According to PBEsol with a finer k-mesh on r²SCAN+rVV10 geometries, a shorted TaC/Hf0.5Zr0.5O2/TaC ferroelectric capacitor (Pca21 film, all layers (001)-oriented) (8-cation-layer ordered-alloy film, NaCl-type TaC coherently strained to it, single domain, atomically abrupt interfaces, cubic fluorite as the polarization reference) (remark: the same calculation in r2SCAN+rVV10 missed its lab check; the electrode is strained by up to 5.3%; includes any change in the interface's bonding) has a ΔΦB for electrons (P away from electrode − P toward electrode) of 1.44 eV. At the r²SCAN+rVV10 level, a short-circuited NbN(111)/Al0.86Sc0.14N(0001)/NbN(111) capacitor with a wurtzite film and N-terminated electrodes (monodomain ordered-alloy slab of 8 cation planes, minority cations forming zigzag chains, NaCl-structure NbN strained to be commensurate with the slab) (remark: this method missed its lab check; an electrode reconstructed; an interface reacted; includes any change in the interface's bonding) shows a ΔΦB for electrons (P away from electrode − P toward electrode) of 0.58 eV and an effective screening length λ_eff of 0.022 angstrom. According to spin-polarized r²SCAN+rVV10 on geometries relaxed without spin, a wurtzite Al0.67Sc0.33N(0001) capacitor with short-circuited Pt(111) electrodes (8 cation planes thick, ordered alloy with zigzag chains of the rarer cation, fcc Pt strained to fit the film, abrupt single-domain model, with Nb in place of the metal of the electrode's first plane at its top interface, at the top electrode) (remark: the same calculation in r2SCAN+rVV10 missed its lab check; an electrode reconstructed; includes any change in the interface's bonding) has a ΔΦB for electrons (P away from electrode − P toward electrode) of -0.85 eV. According to RPBE on r²SCAN+rVV10 geometries, a polar Pca2_1 HfO2(001) slab between the (110) faces of two molybdenum electrodes shorted together (8 cation planes thick, bcc Mo strained to fit the film, abrupt single-domain model, polarization counted from cubic fluorite, with 1/2 H added for each outermost cation at its top interface, at the top electrode) (remark: the same calculation in r2SCAN+rVV10 missed its lab check; includes any change in the interface's bonding) has a ΔΦB for electrons (P away from electrode − P toward electrode) of -0.43 eV. At the TASK on r²SCAN+rVV10 geometries level, a PbZr0.5Ti0.5O3(001) slab in the tetragonal P4mm phase between two O-terminated RuO2(101) contacts held at equal potential (11 cation planes thick, ending in (Zr,Ti)O2, ordered alloy, rutile RuO2 strained to fit the film, abrupt single-domain model) (remark: the same calculation in r2SCAN+rVV10 missed its lab check; the electrode is strained by up to 5.5%; an electrode reconstructed; sensitive to spin; includes any change in the interface's bonding) shows a ΔΦB for electrons (P away from electrode − P toward electrode) of 1.38 eV. At the r²SCAN+rVV10 level, a metal-ferroelectric-metal stack of (001)-oriented Pca2_1 Hf0.5Zr0.5O2 and Si-terminated WSi2(001) at zero bias (8 cation planes thick, ordered alloy, tetragonal WSi2 strained to fit the film, abrupt single-domain model, polarization counted from cubic fluorite) (remark: this method missed its lab check; includes any change in the interface's bonding) shows a ΔΦB for electrons (P away from electrode − P toward electrode) of -0.90 eV and an effective screening length λ_eff of -0.061 angstrom. At the PBEsol on r²SCAN+rVV10 geometries level, a short-circuited TiN(111)/Al0.67Sc0.33N(0001)/TiN(111) capacitor with a wurtzite film and Ti-terminated electrodes (8 cation planes thick, ordered alloy with zigzag chains of the rarer cation, rock-salt TiN strained to fit the film, single domain, with 1/3 F added for each outermost cation at its top interface, at the bottom electrode) (remark: the same calculation in r2SCAN+rVV10 missed its lab check; the electrode is strained by up to 5.6%; an interface reacted; a band edge is near the Fermi level in r2SCAN+rVV10, so carriers may spill into the film; includes any change in the interface's bonding) shows a ΔΦB for electrons (P away from electrode − P toward electrode) of -1.10 eV. At the PBEsol with a finer k-mesh on r²SCAN+rVV10 geometries level, the Ti(0001)/w-ZnO(0001)/Ti(0001) junction in short circuit (thickness 8 cation planes, hcp Ti electrodes strained to the film's lattice, monodomain) (remark: the same calculation in r2SCAN+rVV10 missed its lab check; an electrode reconstructed; an interface reacted; carriers spilled into the film in r2SCAN+rVV10, so barriers and fields reflect a pinned band edge, not the interface; includes any change in the interface's bonding) shows a ΔΦB for electrons (P away from electrode − P toward electrode) of -0.42 eV. At the LDA on r²SCAN+rVV10 geometries level, a short-circuited metal-ferroelectric-metal capacitor with (001)-oriented Pca21 Hf0.5Zr0.5O2 and RuAl(110) electrodes (8 cation planes thick, ordered alloy, CsCl-type RuAl strained to fit the film, abrupt single-domain model, polarization counted from cubic fluorite, with 1/2 O added and 1/2 H added for each outermost cation at its top interface, at the bottom electrode) (remark: the same calculation in r2SCAN+rVV10 missed its lab check; includes any change in the interface's bonding) shows a ΔΦB for electrons (P away from electrode − P toward electrode) of -0.09 eV. According to RPBE on r²SCAN+rVV10 geometries, a polar Pca2_1 Hf0.5Zr0.5O2(001) slab between the (110) faces of two molybdenum electrodes shorted together (8 cation planes thick, ordered alloy, bcc Mo strained to fit the film, abrupt single-domain model, polarization counted from cubic fluorite, with 1/2 O removed and 1/2 N added for each outermost cation at its top interface, at the bottom electrode) (remark: the same calculation in r2SCAN+rVV10 missed its lab check; includes any change in the interface's bonding) has a ΔΦB for electrons (P away from electrode − P toward electrode) of 0.03 eV. At the PBEsol with a finer k-mesh on r²SCAN+rVV10 geometries level, a shorted capacitor of polar (Pca21) Hf0.5Zr0.5O2 (111) between Ir(111) electrodes (10 cation planes thick, ordered alloy, fcc Ir strained to fit the film, abrupt single-domain model, polarization counted from cubic fluorite) (remark: the same calculation in r2SCAN+rVV10 missed its lab check; includes any change in the interface's bonding) shows a ΔΦB for electrons (P away from electrode − P toward electrode) of -0.13 eV. According to r²SCAN+rVV10, a polar Pca2_1 HfO2(001) slab between the (0001) faces of two titanium electrodes shorted together (t = 8 cation layers, hcp Ti strained to film, monodomain, abrupt interfaces, P = 0 for cubic fluorite) (remark: this method missed its lab check; includes any change in the interface's bonding) has a ΔΦB for electrons (P away from electrode − P toward electrode) of 0.31 eV and an effective screening length λ_eff of 0.027 angstrom.